DFT results

Ba₂Ir₂S₃O (space group Pm, no. 6) | HISS (remark: doubtful: it includes the strain energy of another functional's geometry) | energy of mixing from BaIrO2 and BaIrS2 in the Cmcm structure 77.02 meV/atom
Ta₇Mo (space group R-3m, no. 166), (11-20) face, 9.2 Å thick layer | r²SCAN | surface energy 2.60 J/m²
FePt₂, (10-10) surface slab, ca. 15 Å thick, outermost iron exchanged for osmium | GGA-PBEsol | magnetic moment 0.95 μB per atom
Ta3Mn (space group P4/mmm), Zr substituting for Ta (13-fold site), 1 in 24 | PET-OMat-S (machine-learned potential) | substitution energy 0.41 eV
Cu₅Ge (space group Cmmm, no. 65), (100) face, 5.5 Å thick layer | GGA-PBEsol | surface energy 1.59 J/m²
VMoMnFeAl (space group R3m, no. 160) | GGA-PBEsol | volume 12.3 Å³ per atom
KScSe₂ (space group P-3m1, no. 164) | PET-OMat-S (machine-learned potential) | formation energy -1.59 eV per atom
HPbSeBr (space group C2/m, no. 12) | DD-RSH-CAM | calculated widest gap near the Fermi level 2.727 eV | calculated gap between filled and empty levels 2.727 eV
Zr5FeZn4 (space group P4/mmm), (110) surface, 9.2 Å film | GGA-PBEsol | magnetic moment 0.00 μB per atom
SnPt2S2Se4 (space group C2/m), Cl substituting for Se (next to 3 Pt), 1 in 12 | r2SCAN+rVV10+SOC | calculated widest gap near the Fermi level 0.624 eV | calculated gap between filled and empty levels 0.000 eV
Zr4C3P (space group P63/mmc), neutral H interstitial, 48-atom cell | r²SCAN | density of states within about 0.4 eV of the Fermi level 0.192 states/eV per atom
CuAg₃ (space group P6₃/mmc, no. 194) | r²SCAN | formation energy 0.09 eV per atom
Ag₁₀Au₂AlSn₃ (space group P4mm, no. 99), middle pair | WC (remark: doubtful: it includes the strain energy of another functional's geometry) | interaction energy of the pair (negative for attraction) 0.110 eV
VPd₁₂Ag₃ (space group P4/mmm, no. 123), neutral Pd vacancy (site 2 of 5), periodic cell with 32 atoms | GGA-PBEsol | density of states within about 0.4 eV of the Fermi level 1.007 states/eV per atom
Ti5Se4 (space group I4/m), Nb substituting for Ti (7-fold site), 1 in 15 | PET-OMAD-S (machine-learned potential) | substitution energy 0.67 eV
BiBr3 (space group P21/c), sheet, 1 layer | PBE0@PBE | ionization energy 8.11 eV
Ti4FePd3 (space group P4/mmm), (110) surface, 8.0 Å film | HSE | work function 4.07 eV
Zr₂Sb (space group I4/mmm, no. 139) | TM | density of states within about 0.2 eV of the Fermi level 0.726 states/eV per atom
NiZn₂O₄ (space group Imma, no. 74) | PBEsol+DMFT | largest lasting moment of a d shell in the paramagnet 0.289 μB | largest instantaneous moment of a d shell 1.228 μB
Pt₂BiSb (space group P-6m2, no. 187), neutral Bi antisite on the Sb site, vs. pure elements, 32 atoms/cell | r²SCAN | formation energy 0.20 eV
D019 Ni₃In, Ta-on-In substitution, substitution level 1/6 | PET-OMat-S (machine-learned potential) | substitution energy -1.29 eV
La₂Pt₅Zn₅ (space group Pmmm, no. 47), neutral Pt vacancy (next to 4 Pt and 4 Zn), vs. pure elements, 24 atoms/cell | HSE (remark: doubtful: it includes the strain energy of another functional's geometry) | formation energy 1.98 eV
ScRu₂CoGa₄ (space group R-3m, no. 166), (11-20) face, 10.6 Å thick layer | r²SCAN | work function 4.51 eV
Sc₂Ga₂AlN₅ (space group C2/m, no. 12) | HSE | calculated widest gap near the Fermi level 2.771 eV | calculated gap between filled and empty levels 2.771 eV